First-principles data

KIn(TeO3)2 (Pnma) | r2SCAN shifted to the HSE06 gap | refractive index at long wavelengths: 1.93 | electronic permittivity: 3.72 | refractive index at 589 nm: 1.98 | birefringence at long wavelengths: 0.088 | birefringence at 589 nm: 0.101 | Abbe number: 25
CuCaO2 (No. 11) | r2SCAN shifted to the HSE06 gap | refractive index at long wavelengths: 2.26 | electronic permittivity: 5.09 | refractive index at 589 nm: 2.48 | birefringence at long wavelengths: 0.949 | birefringence at 589 nm: 1.356 | onset of direct absorption at 1 per μm: 3.19 eV
Zr2Pr2O5Se2 (No. 139) | r2SCAN shifted to the HSE06 gap | refractive index at long wavelengths: 2.29 | electronic permittivity: 5.24 | refractive index at 589 nm: 2.39 | birefringence at long wavelengths: 0.019 | birefringence at 589 nm: 0.030 | Abbe number: 17
Ag2Ba3Te4 (No. 12) | r2SCAN+rVV10 shifted to the HSE06 gap | refractive index at long wavelengths: 2.64 | electronic permittivity: 7.00 | refractive index at 589 nm: 2.98 | birefringence at long wavelengths: 0.084 | birefringence at 589 nm: 0.144 | onset of direct absorption at 1 per μm: 2.40 eV
InTlK2Br4 (No. 10) | r2SCAN+rVV10 shifted to the HSE06 gap | refractive index at long wavelengths: 1.92 | electronic permittivity: 3.67 | refractive index at 589 nm: 1.99 | birefringence at long wavelengths: 0.012 | birefringence at 589 nm: 0.015 | Abbe number: 17
MoV2HfO6 (No. 146) | r2SCAN+U shifted to the HSE06 gap | refractive index at long wavelengths: 2.34 | electronic permittivity: 5.50 | refractive index at 589 nm: 3.28 | birefringence at long wavelengths: 0.017 | birefringence at 589 nm: 0.433 | onset of direct absorption at 1 per μm: 2.07 eV
Rb2BaNpS4 (P2/m) | r2SCAN+rVV10 shifted to the HSE06 gap | refractive index at long wavelengths: 2.09 | electronic permittivity: 4.37 | refractive index at 589 nm: 2.21 | birefringence at long wavelengths: 0.162 | birefringence at 589 nm: 0.224 | onset of direct absorption at 1 per μm: 2.48 eV
KUP2O8 (No. 148) | r2SCAN+U shifted to the HSE06 gap | refractive index at long wavelengths: 1.73 | electronic permittivity: 3.01 | refractive index at 589 nm: 1.77 | birefringence at long wavelengths: 0.032 | birefringence at 589 nm: 0.036 | Abbe number: 26
MnC5O5I (No. 63) | r2SCAN+U+rVV10 shifted to the HSE06 gap | refractive index at long wavelengths: 1.87 | electronic permittivity: 3.49 | refractive index at 589 nm: 1.92 | birefringence at long wavelengths: 0.078 | birefringence at 589 nm: 0.100 | Abbe number: 21
Mg(ClO3)2·2H2O (P21/c) | r2SCAN+rVV10 shifted to the HSE06 gap | refractive index at long wavelengths: 1.61 | electronic permittivity: 2.60 | refractive index at 589 nm: 1.63 | birefringence at long wavelengths: 0.148 | birefringence at 589 nm: 0.155 | Abbe number: 61
AlCs2P3O10 (No. 14) | r2SCAN shifted to the HSE06 gap | refractive index at long wavelengths: 1.56 | electronic permittivity: 2.42 | refractive index at 589 nm: 1.57 | birefringence at long wavelengths: 0.005 | birefringence at 589 nm: 0.005 | Abbe number: 81
PaCdBr6 (No. 12) | r2SCAN+rVV10 shifted to the HSE06 gap | refractive index at long wavelengths: 1.90 | electronic permittivity: 3.62 | refractive index at 589 nm: 1.94 | birefringence at long wavelengths: 0.047 | birefringence at 589 nm: 0.054 | Abbe number: 30
YbSiN2 (P21/c) | r2SCAN shifted to the HSE06 gap+SOC | refractive index at long wavelengths: 2.44 | electronic permittivity: 5.97 | refractive index at 589 nm: 2.74 | birefringence at long wavelengths: 0.060 | birefringence at 589 nm: 0.107 | onset of direct absorption at 1 per μm: 2.44 eV
UAg2Ba2S5 (No. 12) | r2SCAN+rVV10 shifted to the HSE06 gap | refractive index at long wavelengths: 2.39 | electronic permittivity: 5.73 | refractive index at 589 nm: 2.60 | birefringence at long wavelengths: 0.128 | birefringence at 589 nm: 0.327 | onset of direct absorption at 1 per μm: 2.23 eV
NiRb2HCl6 (No. 12) | r2SCAN+U+rVV10 shifted to the HSE06 gap | refractive index at long wavelengths: 2.01 | electronic permittivity: 4.03 | refractive index at 589 nm: 2.53 | birefringence at long wavelengths: 0.166 | birefringence at 589 nm: 0.628 | onset of direct absorption at 1 per μm: 2.09 eV
Bi14O34S5 (No. 5) | r2SCAN shifted to the HSE06 gap+SOC | refractive index at long wavelengths: 2.22 | electronic permittivity: 4.93 | refractive index at 589 nm: 2.29 | birefringence at long wavelengths: 0.126 | birefringence at 589 nm: 0.205 | onset of direct absorption at 1 per μm: 1.76 eV